{"compound": "the gas-phase dissociative ionization e⁻ + AlCl(NH2) → Al(NH2)⁺ + Cl + 2 e⁻", "method": "ωB97M-V//ωB97X-D3(BJ)", "remark": "not checked against measurements", "thermochemical threshold energy at 0 K [eV]": 11.65}